First-principles data

Ca1 Sc1 Zn4 (F-43m, #216), Ag substituting for Zn, sublattice concentration 1/16 / r2SCAN-L / N(E) within ~0.4 eV of EF: 0.555 states/eV per atom
InSbSe3, neutral Sb vacancy in a sheet, 20-atom cell / r2SCAN (remark: doubtful) / electron work function: 5.77 eV